Simulation summary

crystal, system, functional, remark, result
surface decomposition of CH3CH2CHC* to CH3CHCHC* + H* on the Al termination of Ni2Al3(10-11), -, optB88-vdW//rev-vdW-DF2, not checked against measurements, "reaction energy relative to isolated adsorbed species, without coadsorbate interactions 0.02 eV"
Na2Si2O5 with an amorphous structure, "reaction Na-O + H2 → Na-H + H-O of one molecule with one Na-O bond, mean value for 2 representative bonds", r²SCAN on r²SCAN+rVV10 geometries, the same calculation in r2SCAN+rVV10 missed its lab check on reaction energies; a learned potential made the glass; the search is unsure in glasses with a metal; many such bonds gave no path; at some sites the attacked bond doesn't fully break; at some sites it includes a lasting rearrangement of the glass, reaction energy relative to the gas-phase molecule and the pristine glass (negative = exothermic) 1.66 eV
reaction Ir(MeCp)* → Ir* + (MeCp)* on Ir(100), -, RPBE//rev-vdW-DF2, this method puts whole depositions too far uphill, "reaction energy relative to isolated adsorbed species, without coadsorbate interactions 0.58 eV"
the reaction CH3CH2OH* → CH3CHOH* + H* on Mo(110) precovered with 2.9 (CH3)3CN per nm², 1.75 nm² cell, rev-vdW-DF2, not checked against measurements, "reaction energy relative to isolated adsorbed species, without coadsorbate interactions -0.46 eV"
bare TiN(100), "reaction BCl3 → BCl2* + Cl* (dissociative adsorption), 1.16 nm² cell", RPBE//r²SCAN+rVV10, not checked against measurements, "E(product) − E(separated reactants) -0.70 eV; energy change from the separated reactants to the product, at the best site located -1.03 eV"
α-cristobalite SiO2(101) with 4.9 single silanols per nm², "reaction O-Hf(OiPr)3* → O-HfH(OiPr)2* + Me2C=O (β-hydride elimination; following O-H* + Hf(OiPr)4 → O-Hf(OiPr)3* + iPrOH; the grafted Hf is bonded to one O and one OH of the surface), 1.63 nm² cell", rev-vdW-DF2//r²SCAN+rVV10, not checked against measurements, E(separated products) − E(initial state) 2.59 eV; reaction energy with the products still adsorbed 1.62 eV; energy cost of releasing the product molecule from the surface into the gas phase 0.97 eV
dissociation of adsorbed Ta(CH3O)4(NH) to adsorbed Ta(CH3O)4 and NH on N-terminated ε-TaN(10-11), -, optB88-vdW//rev-vdW-DF2, this method puts whole depositions too far uphill, "reaction energy relative to isolated adsorbed species, without coadsorbate interactions -1.00 eV"
CH3C(CH)OH* → CH3C(CH)O* + H* on Al/Cu-terminated η2-CuAl(001) (axes b < c < a), -, r²SCAN+rVV10//rev-vdW-DF2, not checked against measurements, "reaction energy relative to isolated adsorbed species, without coadsorbate interactions -0.87 eV"
the reaction Hf(CH3)Cp2* → HfCp2* + CH3* on Hf/N-terminated HfN(100), -, rev-vdW-DF2, this method puts whole depositions too far uphill, "reaction energy relative to isolated adsorbed species, without coadsorbate interactions -0.15 eV"
"cleavage of cyclo[C(CH3)(SiCl2)CHCHCHCH]* to cyclo[C(CH3)(SiCl)CHCHCHCH]* + Cl* on HfSi(210), Si termination, with axis lengths b < c < a", -, rev-vdW-DF2, not checked against measurements, "reaction energy relative to isolated adsorbed species, without coadsorbate interactions -0.47 eV"
amorphous SiO2 with one OH group to six Si (modelled as Si36O75H6), "reaction Si-O + H2S → Si-SH + H-O of one molecule with one Si-O bond, lowest found in a search over such bonds", r²SCAN+rVV10, this method missed its lab check on reaction energies; the glass is a bond-switching model, reaction energy relative to the gas-phase molecule and the pristine glass (negative = exothermic) 0.14 eV
"F-covered monoclinic ZrO2(-111), 18.0 F atoms/nm²", "ligand transfer F* + CCl4 → Cl* + CFCl3, which hands Cl to a top Zr atom (originally bonded to 5 F and 3 O), 1.33 nm² surface cell", rev-vdW-DF2//r²SCAN+rVV10, "not checked against measurements; other bonds change too; the product has a lower form; the starting site has a lower form; the surface is metastable, as it has a lower form", reaction energy from the separated reactants to the separated products 1.01 eV; reaction energy of the product desorption step 0.39 eV
reaction Si2H6* → 2 SiH3* on Ni/Si-terminated NiSi(111) precovered with 1.9 acac per nm², "1.54 nm² cell, acac: acetylacetonate", optB88-vdW//rev-vdW-DF2, not checked against measurements, "reaction energy relative to isolated adsorbed species, without coadsorbate interactions -1.11 eV"
surface reaction SiCl2OH* → SiCl2* + OH* on tetragonal MoSi2(110) (Mo/Si termination), -, r²SCAN+rVV10//rev-vdW-DF2, not checked against measurements, "reaction energy relative to isolated adsorbed species, without coadsorbate interactions 0.23 eV"
formation of OH* and H* from H2O* on the Rh(211) slab with Cp preadsorbed at a surface density of 1.7 nm⁻², surface cell area 1.78 nm², RPBE//rev-vdW-DF2, not checked against measurements; the search may have missed a lower arrangement of the layer, "reaction energy relative to isolated adsorbed species, without coadsorbate interactions -0.45 eV"
MgF2 (110), "ligand transfer F* + SiCl4 → Cl* + SiFCl3, which hands Cl to a top Mg atom (originally bonded to 5 F), 1.58 nm² surface cell", ωB97M-V//r²SCAN+rVV10, not checked against measurements; the ligand ends on another atom, reaction energy from the separated reactants to the separated products -0.20 eV; reaction energy of the product desorption step 0.22 eV
the reaction CH3NC(CH3)NCH2* → CH3NC(CH3)NCH* + H* on Cu(111), -, optB88-vdW//rev-vdW-DF2, not checked against measurements, "reaction energy relative to isolated adsorbed species, without coadsorbate interactions 0.60 eV"
reaction HI* → H* + I* on Al/Cu-terminated θ-CuAl2(101), -, r²SCAN+rVV10//rev-vdW-DF2, not checked against measurements, "reaction energy relative to isolated adsorbed species, without coadsorbate interactions -2.04 eV"
Ga2O3 with an amorphous structure, "reaction Ga-O + NH3 → Ga-NH2 + H-O of one molecule with one Ga-O bond, mean value for 3 representative bonds", rev-vdW-DF2 on r²SCAN+rVV10 geometries, the same calculation in r2SCAN+rVV10 missed its lab check on reaction energies; a learned potential made the glass; the search is unsure in glasses with a metal; at some sites the attacked bond doesn't fully break; at some sites it includes a lasting rearrangement of the glass, reaction energy relative to the gas-phase molecule and the pristine glass (negative = exothermic) 1.10 eV
reaction SiH4* + Cl* → SiH3* + HCl* on Si-terminated Mo3Si(110) precovered with 8.9 Cl per nm², surface cell area 1.35 nm², RPBE//rev-vdW-DF2, "not checked against measurements; the layer rearranges into a higher form than its reference, and a lower one may exist", "reaction energy relative to isolated adsorbed species, without coadsorbate interactions 0.61 eV"
bare rutile TiO2(110), "reaction H2 → H* + H* (dissociative adsorption), 1.15 nm² surface cell", RPBE//r²SCAN+rVV10, not checked against measurements; a product with both H on O may be much lower; sensitive to the slab's thickness, E(product) − E(separated reactants) 0.74 eV
"ZrHI3* → ZrI3* + H* on D0₂₃-ZrAl3(110), Al-terminated", -, RPBE//rev-vdW-DF2, this method puts whole depositions too far uphill, "reaction energy relative to isolated adsorbed species, without coadsorbate interactions 0.37 eV"
the reaction NH* + O* → OH* + N* on Co/Si-terminated CoSi2(110), -, RPBE//rev-vdW-DF2, not checked against measurements, "reaction energy relative to isolated adsorbed species, without coadsorbate interactions 1.55 eV"
cyclo[C(CH2O)CHCHCHCH]* + * → cyclo[C(CH2)CHCHCHCH]* + O* over Pt(111), -, rev-vdW-DF2, not checked against measurements, "reaction energy relative to isolated adsorbed species, without coadsorbate interactions -0.43 eV"
SiH3Br* → SiH2Br* + H* on Si-terminated ZrSi2(021) (c < a < b), -, optB88-vdW//rev-vdW-DF2, not checked against measurements, "reaction energy relative to isolated adsorbed species, without coadsorbate interactions -1.17 eV"
hydrogen transfer to the surface (Si3H8* → SiH3SiHSiH3* + H*) on tetragonal WSi2(112) with Si termination and an initial Si adatom density of 14.5 nm⁻², surface cell area 1.24 nm², RPBE//rev-vdW-DF2, not checked against measurements; the surface itself rearranges; the layer rearranges into a lower form than its reference; an adsorbed state may be short-lived; the search may have missed a lower arrangement of the layer, "reaction energy relative to isolated adsorbed species, without coadsorbate interactions -1.19 eV"
the reaction CH3C(O)CHC(CH2)O* → CH3C(O)CHCCH2* + O* on Si-terminated IrSi(011) (axes b < a < c) precovered with 2.5 OH per nm², 1.57 nm² cell, optB88-vdW//rev-vdW-DF2, not checked against measurements, "reaction energy relative to isolated adsorbed species, without coadsorbate interactions 0.73 eV"
adsorbate-free Ta(110), "reaction SiCl4 → SiCl3* + Cl* (dissociative adsorption), 1.23 nm² surface cell", r²SCAN+rVV10, not checked against measurements; other bonds change too, E(product) − E(separated reactants) -7.37 eV
"loss of one H atom from adsorbed Si2H6 to the Ru(0001) surface, leaving SiH3SiH2* and H*, at a fluorine precoverage of 11.8 atoms per nm²", surface cell area 1.02 nm², rev-vdW-DF2, not checked against measurements; it may split as it lands; an adsorbed state may be short-lived, "reaction energy relative to isolated adsorbed species, without coadsorbate interactions -0.03 eV"
the reaction SiH2I2* → SiHI2* + H* on Si-terminated C54-TiSi2(111) precovered with 4.4 CH3CH(CH3)O per nm², 1.36 nm² cell, r²SCAN+rVV10//rev-vdW-DF2, "not checked against measurements; the surface itself rearranges; the layer rearranges into a lower form than its reference; an adsorbed state may be short-lived; the layer rearranges into a higher form than its reference, and a lower one may exist; the layer has a lower arrangement that the search missed; the search may have missed a lower arrangement of the layer", "reaction energy relative to isolated adsorbed species, without coadsorbate interactions 0.57 eV"
Si2H6* → 2 SiH3* on Si-terminated NbSi2(10-12) with 16.3 nm⁻² of preadsorbed F, surface cell area 1.53 nm², rev-vdW-DF2, "not checked against measurements; the surface itself rearranges; it may split as it lands; the layer rearranges into a higher form than its reference, and a lower one may exist; the layer has a lower arrangement that the search missed; may include a further rebuilding of the surface", "reaction energy relative to isolated adsorbed species, without coadsorbate interactions 1.06 eV"
amorphous LaAlO3, "reaction Al-O + H2O → Al-OH + H-O of one molecule with one Al-O bond, at one 1.76 Å bond picked for a low transition state and for a low product, with the attacked Al bonded to 4 O, and the leaving O to 2 Al and 1 La at angles of 95° and 121° to the bond", PBE0-D3(BJ) on r²SCAN+rVV10 geometries, the same calculation in r2SCAN+rVV10 missed its lab check on reaction energies; a learned potential made the glass; other bonds change too; the search is unsure in glasses with a metal; the attacked bond doesn't fully break; the energy may include a settling of the glass, reaction energy relative to the gas-phase molecule and the pristine glass (negative = exothermic) -1.66 eV